Calculated properties

Formula	Symmetry	Case	Method	Remark	Result
Pt at a Σ = 13 (431)[-111] symmetric tilt GB in body-centred cubic Mo	-	one segregated atom for every 1.01 nm² of boundary	DFT-PBEsol	the same calculation in r2SCAN missed its lab check	segregation energy from a substitutional site in bulk Mo (negative if bound) (most stable site) -0.96 eV
adsorbate-free Ti(0001) surface	-	ordered monolayer of the thiol C10H5F17S (R-SH → RS* + ½ H2, R = 1H,1H,2H,2H-perfluorodecyl), 1-molecule cell, 3.37 molecules/nm²	rev-vdW-DF2	this kind of calculation missed its lab check; r2SCAN+rVV10's magnetism here may be an artefact; such tilts were far too large; without spin, though the layer may be magnetic	tilt of the tails from the surface normal 33 degrees
the reaction HCl* → Cl* + H* on Ru(0001) precovered with 6.9 Cl per nm²	-	1.02 nm² cell	rev-vdW-DF2	this method missed its lab check on clean surfaces' barriers; any barrier to entering the layer is left out; the saddle is mainly another motion than the bond's breaking	energy of the transition state relative to the gas-phase reactant 0.07 eV
zinc-blende GaAs	F-43m	Ag on Ga's site, net spin 2 μB at charge 0 and 1 μB at charge -1	DFT-HSE06	such energies were too low in their lab check	vertical emission energy if radiative (electron capture at charge 0) 0.94 eV; vertical photoionization energy (electron release from charge -1) 1.13 eV; vertical emission energy if radiative (hole capture at charge -1) 0.22 eV; vertical photoionization energy (hole release from charge 0) 0.41 eV